Calculated properties

Calculations on Tb2CH2 (P-3m1) with DFT (r2SCAN) yield a density ρ of 7.77 g/cm^3 and a DOS at EF of 0.059 per eV per atom.

With DFT (r2SCAN), we obtain for cubic yttrium platinum antimonide (YPtSb) (F-43m) a density ρ of 9.44 g/cm^3, an energy above the convex hull of competing phases of -173 meV per atom and a crystal binding energy relative to isolated atoms of 5.47 eV atom⁻¹.

Calculations on tetragonal platinum silver phosphide (Pt5AgP) (P4/mmm) with r2SCAN+rVV10 yield a density ρ of 17.24 g/cm^3, an energy above the convex hull of competing phases of 24 meV per atom, a crystal binding energy relative to isolated atoms of 5.55 eV atom⁻¹ and a DOS at EF of 0.72 per eV per atom.

Calculations on rhombohedral InHgAsSe (R3m) with DFT (PBE) yield a density ρ of 6.47 g/cm^3, an energy above the convex hull of competing phases of 14 meV per atom, a crystal binding energy relative to isolated atoms of 2.27 eV atom⁻¹ and a DOS at EF of 0.01 per eV per atom.

With DFT (r2SCAN), we obtain for L12 PbPt3 a density ρ of 19.19 g/cm^3, an energy above the convex hull of competing phases of 35 meV per atom, a crystal binding energy relative to isolated atoms of 5.08 eV atom⁻¹ and a DOS at EF of 0.29 per eV per atom.

With r2SCAN+rVV10, we obtain for tetragonal yttrium magnesium iodide (YMgI5) (I4/m) a density ρ of 4.44 g/cm^3, an energy above the convex hull of competing phases of 95 meV per atom and a crystal binding energy relative to isolated atoms of 3.27 eV atom⁻¹.

With DFT (r2SCAN), we obtain for tetragonal ScAc2SiAs (P4/nmm) a density ρ of 6.53 g/cm^3, an energy above the convex hull of competing phases of 40 meV per atom, a crystal binding energy relative to isolated atoms of 4.78 eV atom⁻¹ and a DOS at EF of 0.50 per eV per atom.

With DFT (r2SCAN), we obtain for Ra2Sc2O5 (Pbam) a density ρ of 6.97 g/cm^3, an energy above the convex hull of competing phases of 21 meV per atom and a crystal binding energy relative to isolated atoms of 6.11 eV atom⁻¹.

With DFT (r2SCAN), we obtain for cubic Rh7Ga8 intermetallic (Pm-3m) a density ρ of 10.00 g/cm^3, a crystal binding energy relative to isolated atoms of 4.72 eV atom⁻¹ and a DOS at EF of 0.279 per eV per atom.

With DFT (r2SCAN), we obtain for orthorhombic Ni2NpBN (Cmcm) a density ρ of 11.12 g/cm^3, an energy above the convex hull of competing phases of -24 meV per atom, a crystal binding energy relative to isolated atoms of 5.77 eV atom⁻¹ and a DOS at EF of 0.68 per eV per atom.

With DFT (PBE), we obtain for orthorhombic barium bismuth antimonide (Ba2BiSb2) (Immm) a density ρ of 6.44 g/cm^3, an energy above the convex hull of competing phases of -13 meV per atom, a crystal binding energy relative to isolated atoms of 3.19 eV atom⁻¹ and a DOS at EF of 0.46 per eV per atom.

With r2SCAN+rVV10, we obtain for BaThPt2 (Pmmn) a density ρ of 11.81 g/cm^3, an energy above the convex hull of competing phases of -5 meV per atom, a crystal binding energy relative to isolated atoms of 6.29 eV atom⁻¹ and a DOS at EF of 0.68 per eV per atom.

Calculations on monoclinic hafnium molybdenum ruthenium phosphide (HfMoRu2P2) (P21/m) with DFT (PBEsol) yield a density ρ of 10.67 g/cm^3 and a DOS at EF of 0.55 per eV per atom.

With r2SCAN+rVV10, we obtain for rock-salt RbI (Fm-3m) a density ρ of 3.62 g/cm^3, an energy above the convex hull of competing phases of -283 meV per atom and a crystal binding energy relative to isolated atoms of 2.85 eV atom⁻¹. Measurements on it find a density of 3.55 g/cm³ (cubic, 298 K) and a cohesive energy of 124.6 kcal/mol, or 2.702 eV per atom.

Calculations on ThTiSb (I4/mmm) with r2SCAN+rVV10 yield a density ρ of 8.75 g/cm^3, an energy above the convex hull of competing phases of 17 meV per atom, a crystal binding energy relative to isolated atoms of 5.39 eV atom⁻¹ and a DOS at EF of 0.49 per eV per atom.

Calculations on triclinic sodium dysprosium chloride (Na7Dy3Cl16) (P-1) with DFT (r2SCAN) yield a density ρ of 2.89 g/cm^3 and an energy above the convex hull of competing phases of 11 meV per atom.